Calculations on the (001) face of PtZrSi2 in Cmcm, #63 (5.9 Å thick layer) with r²SCAN yield an E_vac − EF of 4.29 eV.
Calculations on the Al_Zn defect in ZnCoSr3O6 in R-3c, #167 (on 1 of 4 sublattice sites) with r²SCAN yield a largest atomic spin magnetic moment of 0.681 μ_B.
Calculations on the (0001) face of trilithium arsenide (Li3As) in P63/mmc, #194 (11.7 Å thick layer) with G0W0+BSE yield a binding energy E_bind of the lowest momentum-direct exciton of 0.464 eV and an energy of the first bright exciton of 2.165 eV.
Calculations on CsK2HSe2O8 in Cm with HSE06 yield a mean bond length at the Cs site for 9-fold coordination of 3.176 angstrom and a mean bond length at the K site for 9-fold coordination of 3.052 angstrom.
Calculations on the Rh_Mg defect (site 1 of 2) in dimagnesium silicate (Mg2SiO4) in P-3m1, #164 (on 1 of 12 sublattice sites) with PET-OMat-S+D3(BJ) (machine-learned potential) yield a substitution energy E_sub of 6.54 eV.
With r²SCAN, we obtain for Mo3Ta4 in R-3m, #166 a DOS near EF (about ±0.4 eV) of 0.768 states/eV per atom.
Calculations on the (11-20) face of Cu2Pt in P-3m1, #164 (5.3 Å thick layer) with r²SCAN yield an E_surf of 1.93 J m-2.
With HSE06, we obtain for a neutral Sr-on-Ba antisite in BaSr2Mg in C2/m (32-atom cell, from the pure elements) (remark: doubtful: it includes the strain energy of another functional's geometry) a formation enthalpy of 0.10 eV.
With LDA, we obtain for Au3Pt2Cr3 in Cmmm, #65 (remark: not the ground state) a magnetic moment of 1.41 μB per atom.
Calculations on Ga substituting for Ni in Nb3NiS6 in P6322 (1 in 4) with GGA-PBEsol yield a DOS near EF (about ±0.4 eV) of 0.469 states/eV per atom, an electron spin polarization in an energy window around EF of 0.19 %, a total magnetization of the cell of 3.928 μ_B and a largest atomic spin magnetic moment of 0.694 μ_B.
With BEEF-vdW, we obtain for NiBaGe2 in R-3m, #166 (remark: doubtful: it includes the strain energy of another functional's geometry) an enthalpy of formation of -0.46 eV/atom.
Calculations on the (010) face of ScSeS in P-1, #2 (9.6 Å thick layer) with HSE06 yield an IP of 6.21 eV.
Calculations on HfZr5O6 in P-62m with GGA-PBEsol yield an elastic stiffness coefficient c44 of 141.4 GPa, a highest zone-center phonon frequency of the computed cell of 532.1 1/cm, a ΔE_mix vs. P-62m ZrO and P-62m HfO of -6.323 meV atom⁻¹, a Voigt-Reuss-Hill Poisson ratio ν_VRH of 0.254, a polycrystalline P-wave velocity of 6.913 km/s and an aggregate shear-wave velocity VS of 3.971 km/s.
Calculations on the (10-10) face of CuAu2 in P-62m, #189 (19.5 Å thick layer) with r²SCAN yield an average nearest-neighbour interatomic distance of 2.668 angstrom, a vertical distance between the film's topmost and bottommost nuclei of 17.66 angstrom and a minimum interatomic distance of 2.615 angstrom.
With MACE-MPA-0 (machine-learned potential), we obtain for Na2NiSe2 in Cmc21 a Debye temperature from elastic wave velocities of 206.8 K.
With optB88-vdW, we obtain for the Sn_P defect (8-fold site) in α-tungsten diphosphide (on 1 of 24 sublattice sites) a DOS near EF (about ±0.4 eV) of 0.344 states/eV per atom.
With HSE06, we obtain for La3Pt4Ge2 in C2/m a DOS near EF (about ±0.2 eV) of 0.514 states/eV per atom.
With HSE06, we obtain for the neutral Pd_Cu defect in Sn4CuPd in Fmmm, #69 (vs. pure elements, 24 atoms/cell) (remark: doubtful: it includes the strain energy of another functional's geometry) a formation enthalpy of -1.43 eV.
With vdW-DF-cx, we obtain for Sn3In5Au4 in R3m, #160 a DOS near EF (about ±0.4 eV) of 0.358 states/eV per atom.
With WC, we obtain for the neutral Al_P defect (site 3 of 8) in ordered Ga0.125Al0.875P in P3m1, #156 (vs. pure elements, 48 atoms/cell) (remark: doubtful: it includes the strain energy of another functional's geometry) a formation enthalpy of 4.27 eV.
Calculations on the (110) face of Ba4AsSe2 in Cmcm, #63 (8.7 Å thick layer) with HSE06 (remark: doubtful: it includes the strain energy of another functional's geometry) yield an E_surf of 0.41 J m-2.
With GGA-PBEsol, we obtain for the (100) face of Bi2PdY in P4/nmm, #129 (4.6 Å thick layer) an E_vac − EF of 4.12 eV.
With r²SCAN, we obtain for Ag2HPO4 in P3112 an enthalpy of formation of -1.36 eV/atom.
With SevenNet-0 (machine-learned potential), we obtain for SrHOBr in P63mc, #186 an enthalpy of formation of -2.10 eV/atom.